Crystal & Symmetry & Case & Functional & Remark & Result & experiment \\
\hline
ReNaO$_{4}$ & I4$_{1}$/a & O-site N (NO), 12.5% N & HSE06@PBE & - & computed largest energy gap near the Fermi level 2.227 eV; computed energy separation between the highest filled and lowest empty states 1.519 eV; total magnetic moment per cell 1 μ_B; largest atomic spin magnetic moment 0.248 μ_B & - \\
PtSnSSe$_{3}$ & Pm & 2D slab, 2 layers & HSE06@PBE & doubtful: the k-points may have missed a band edge, or a crossing of bands & computed bandgap energy 1.48 eV & - \\
bcc In & - & (110) slab, 10.7 Å film & LDA & - & surface energy 0.45 J m⁻² & In (I4/mmm): mean surface energy 0.6 J/m² \\
Ga$_{9}$In$_{2}$GeAs$_{12}$ & P3m1 & middle pair & PBEsol & - & pair interaction energy (negative = attractive) 0.120 eV & - \\
Pt$_{3}$Te$_{5}$Se & R3 & - & SevenNet-l3i5 (machine-learned potential) & doubtful: it includes the strain energy of another functional's geometry & formation energy -0.39 eV atom⁻¹ & - \\
GeSi$_{3}$O$_{8}$ & C2 & - & MACE-MPA-0 (machine-learned potential) & - & cell volume per atom 15.7 A^3/atom & - \\
SnCoO$_{3}$ & R3c & - & PET-OMat-S (machine-learned potential) & not the ground state & bulk modulus B 166 GPa & - \\
Sn2Pb6Se5S3 & Pm & - & PBEsol & - & cell volume per atom 26.8 A^3/atom & - \\
NbTiHfN$_{3}$ & C2 & - & PBEsol & - & DOS near E$_{F}$ (about ±0.4 eV) 0.372 states/eV per atom & - \\
AlGaCl6 & C2 & - & r2SCAN+rVV10 & - & computed bandgap energy 4.23 eV & - \\
AlInS$_{3}$ & R3c & (11$\bar{2}$0) slab, 6.3 Å film & PBEsol & - & surface energy 0.56 J m⁻² & - \\
antifluorite PtK$_{2}$Cl$_{6}$ & - & (111) slab, 17.3 Å film & LDA & - & computed minimum direct band gap 1.484 eV & - \\
MoTiN$_{2}$ & P$\bar{3}$m1 & (10$\bar{1}$0) slab, 9.7 Å film & PBE & - & E$_{vac}$ − E$_{F}$ 4.10 eV & - \\
TiZrO$_{4}$ & - & film with its surfaces parallel to the (001) planes, about 8 Å thick ({001} on the underlying tetragonal axes), with S for the outermost O & HSE06 & - & valence band maximum below the vacuum level 7.46 eV & - \\
PbSrF$_{4}$ & R$\bar{3}$m & (11$\bar{2}$0) slab, 8.4 Å film & LDA & doubtful: it includes the strain energy of another functional's geometry & surface energy 0.48 J m⁻² & - \\
NiIrTi$_{2}$Ge$_{2}$ & Pmn2$_{1}$ & - & PBEsol & - & DOS near E$_{F}$ (about ±0.4 eV) 0.662 states/eV per atom & - \\